| Formula | Symmetry | Case | Functional | Lattice strain Δd/d0 of the (0001) planes [%] |
|---|---|---|---|---|
| Pb4SnSe2Te3 | R-3m, rhombohedral | +1.5% biaxial strain in the (0001) plane | DFT-HSE06 | -1.510 |
| InGa2Al3N6 | P3m1, trigonal | -0.75% biaxial strain in the (0001) plane | DFT-PBEsol | 0.412 |
| SnGeTe3 | P-31m, trigonal | -2% biaxial strain in the (0001) plane | r²SCAN+rVV10 | 2.050 |
| ordered Sb2S0.5Se1.5Te | R3m, rhombohedral | -2% biaxial strain in the (0001) plane | HSE06+D3 | 2.047 |
| MnSe | P-3m1, trigonal | -1% biaxial strain in the (0001) plane | r²SCAN+rVV10 | 1.351 |
| HfV3O6 | R-3, rhombohedral | -2.4% biaxial strain in the (0001) plane | DFT-HSE06 | 1.905 |
| Ti6O | P-31c, trigonal | -1% biaxial strain in the (0001) plane | DFT-r2SCAN | 0.552 |
| PuNi5 | P6/mmm, hexagonal | +0.5% biaxial strain in the (0001) plane | DFT-PBEsol | -0.330 |